{"formula": "monoclinic HfCu2S3", "sg": "P21/m", "case": "(010)-oriented surface, 7.3 Å thick", "xc": "PBEsol", "electron affinity [eV]": 4.02}